DFT results

Calculations on a substitutional lanthanum impurity at the indium site (La_{In}) in ordered In0.75Al0.25As (P-43m) (ordered alloy) with DD-RSH-CAM yield an only stable charge state of 0.00 e. With r²SCAN with HSE06 band edges, we obtain for a substitutional tin impurity at the silicon site (Sn_{Si}) in zinc-blende Ge0.5Si0.5 an only stable charge state of 0.00 e. With HSE06, we obtain for Ga on Al's site in InAl7N8 (Cm) (an ordered alloy, on the 2a site with 4 N neighbours at a mean 1.91 Å) an only stable charge state of 0.00 e. Calculations on La on Sb's site in rhombohedral Sb2Te3 (R-3m) with DD-RSH-CAM (remark: this method missed its lab check) yield an only stable charge state of 0.00 e. Calculations on a substitutional nitrogen impurity at the arsenic site (N_{As}) in CuAu-I Ga0.5Al0.5As (ordered alloy) with HSE06 yield an only stable charge state of 0.00 e. With r²SCAN+rVV10 with HSE06 band edges, we obtain for a substitutional iron impurity at the tin site (Fe_{Sn}) in alpha-tin(II) oxide (remark: a further charge may be stable; this method missed its lab check) an only stable charge state of 0.00 e. With r²SCAN with HSE06 band edges, we obtain for a substitutional titanium impurity at the germanium site (Ti_{Ge}) in rutile germanium(IV) oxide (P42/mnm) (remark: a further charge may be stable; this method missed its lab check) an only stable charge state of 0.00 e. Calculations on Bi on As's site in zinc-blende InAs (F-43m) with HSE06 (remark: this method missed its lab check) yield an only stable charge state of 0.00 e. With r²SCAN with HSE06 band edges, we obtain for a substitutional hafnium impurity at the tin site (Hf_{Sn}) in cassiterite (tin(IV) oxide) an only stable charge state of 0.00 e. Calculations on a substitutional tin impurity at the silicon site (Sn_{Si}) in ordered Ge0.25Si0.75 (P-4m2) (ordered alloy, Wyckoff 2g, site coordination 2 Si + 2 Ge, d_avg = 2.38 Å) with r²SCAN with HSE06 band edges (remark: this method missed its lab check) yield an only stable charge state of 0.00 e. Calculations on sodium in an interstitial position (Na_{i}) in ordered Ga0.125Al0.875N (Cm) (ordered alloy) with HSE06 (remark: the carriers may be the host's own; a lower state may be missing; a further charge may be stable; this method missed its lab check) yield an only stable charge state of 1 e. Calculations on N on P's site in zinc-blende InP (F-43m) with r²SCAN+rVV10 with HSE06 band edges yield an only stable charge state of 0.00 e. Calculations on P on As's site in zinc-blende GaAs (F-43m) with DD-RSH-CAM yield an only stable charge state of 0.00 e. Calculations on Si on C's site in C (Fd-3m) with r²SCAN with HSE06 band edges yield an only stable charge state of 0.00 e. With r²SCAN+rVV10 with HSE06 band edges, we obtain for a substitutional yttrium impurity at the arsenic site (Y_{As}) in diarsenic triselenide (As2Se3) (C2/m) (4i Wyckoff site, 6 Se neighbours, mean distance 2.68 Å) (remark: the carriers may be the host's own; a further charge may be stable; this method missed its lab check) an only stable charge state of 0.00 e.